First-principles data

HSE06 gives Si on Hf's site next to Ti on Hf's site in HfO2 (Pca21) (charge -3, spin 3/2, about C1 symmetry, nucleus: Si with 3 O at 1.67 to 1.70 Å, part of the defect, 3.24 Å from the atom with the most spin) (remark: a state with opposed spins is lower; the ground state is unsure; the electron may be partly the host's own) an atomic spin population (Voronoi partitioning) of 0.608 electrons, a net s-electron spin within the atom's projector augmented-wave sphere of 0.173 electrons, a PAW-sphere p spin population of the atom of 0.173 electrons and a d-orbital spin population in the atom's PAW sphere of 0.010 electrons.

HSE06 predicts that B_Si-Cl_C in 4H-carborundum (P63mc) (4H polytype, charge +1, spin 1/2, on the hexagonal site of C and the quasi-cubic site of Si, about C1 symmetry, nucleus: Si with 3 C at 1.83 Å, 1 Cl at 2.48 Å and 3 Si at 2.64 Å, with the most spin) has an atomic spin population (Voronoi partitioning) of 0.320 electrons, a net s-electron spin within the atom's projector augmented-wave sphere of 0.014 electrons, a PAW-sphere p spin population of the atom of 0.137 electrons and a d-orbital spin population in the atom's PAW sphere of 0.014 electrons.

HSE06 gives N_Si-Se_Si in diamond cubic elemental silicon (charge 0, spin 1/2, about C3v symmetry, nucleus: Si with 3 Si at 2.33 to 2.35 Å and 1 Se at 2.42 Å, with the most spin, mean of 3 alike) (remark: the cell is far too small for this state; sensitive to the k-mesh) an atomic spin population (Voronoi partitioning) of 0.061 electrons, a net s-electron spin within the atom's projector augmented-wave sphere of 0.002 electrons, a PAW-sphere p spin population of the atom of 0.018 electrons and a d-orbital spin population in the atom's PAW sphere of 0.001 electrons.

PBEsol on HSE06 geometries gives Ga on Al's site next to Ti on Al's site in wurtzite AlN (P63mc) (charge 0, spin 1/2, about C1 symmetry, nucleus: Ga with 4 N at 1.93 to 1.96 Å, part of the defect, 3.19 Å from the atom with the most spin) an atomic spin population (Voronoi partitioning) of 0.015 electrons.

r2SCAN on HSE06 geometries gives C_O-C_O in monoclinic zirconium(IV) oxide (P21/c) (charge +1, spin 1/2, on the O site with 3 Zr at a mean 2.09 Å and the O site with 3 Zr at a mean 2.09 Å, about C1 symmetry, nucleus: C with 1 C at 1.29 Å and 3 Zr at 2.33 to 2.67 Å, part of the defect and with the most spin) an atomic spin population (Voronoi partitioning) of 0.234 electrons.

HSE06 gives C_P-P_In in cubic indium monophosphide (F-43m) (charge 0, spin 1/2, about Cs symmetry, nucleus: P with 3 In at 2.56 to 2.58 Å and 1 P at 2.60 Å, with the most spin) an atomic spin population (Voronoi partitioning) of 0.259 electrons, a net s-electron spin within the atom's projector augmented-wave sphere of 0.039 electrons, a PAW-sphere p spin population of the atom of 0.110 electrons and a d-orbital spin population in the atom's PAW sphere of 0.003 electrons.

HSE06 predicts that O_P-S_P in 3C-gallium monophosphide (charge +1, spin 1/2, about Cs symmetry, nucleus: P with 4 Ga at 2.35 to 2.37 Å, 2.37 Å from the atom with the most spin, mean of 2 alike) (remark: this charge is never the stable one) has an atomic spin population (Voronoi partitioning) of 0.082 electrons, a net s-electron spin within the atom's projector augmented-wave sphere of 0.007 electrons, a PAW-sphere p spin population of the atom of 0.038 electrons and a d-orbital spin population in the atom's PAW sphere of 0.003 electrons.

r2SCAN on HSE06 geometries predicts that Cd on Sn's site in rutile SnO2 (P42/mnm) (charge -1, spin 1/2, about C2h symmetry, nucleus: Cd with 6 O at 2.15 to 2.23 Å, part of the defect, 2.15 Å from the atom with the most spin) has an atomic spin population (Voronoi partitioning) of 0.144 electrons.

r2SCAN on HSE06 geometries predicts that Sc_Hf-Ti_Hf in ordered Hf0.5Zr0.5O2 (Pc) (polar orthorhombic phase, Hf and Zr in alternate (001) planes, charge 0, spin 1/2, about C1 symmetry, nucleus: Sc with 7 O at 2.10 to 2.32 Å, part of the defect, 2.16 Å from the atom with the most spin) (remark: a lower, rearranged state exists) has an atomic spin population (Voronoi partitioning) of -0.011 electrons.

r2SCAN on HSE06 geometries gives Os_Si in β-trisilicon tetranitride (charge +2, spin 1, about Cs symmetry, nucleus: Si with 4 N at 1.70 to 1.78 Å, 2.96 Å from the atom with the most spin) (remark: the ground state is unsure) an atomic spin population (Voronoi partitioning) of 0.011 electrons.

DD-PBE0 on HSE06 geometries gives W_C in diamond (carbon) (charge 0, spin 1, about Td symmetry, nucleus: W with 12 C at 1.86 to 2.59 Å, part of the defect and with the most spin) an atomic spin population (Voronoi partitioning) of 1.322 electrons.

DD-PBE0 on HSE06 geometries gives W_Ga in zinc blende gallium monoarsenide (charge +1, spin 1, about Td symmetry, nucleus: Ga with 4 As at 2.45 to 2.49 Å, 4.04 Å from the atom with the most spin, mean of 12 alike) an atomic spin population (Voronoi partitioning) of 0.023 electrons.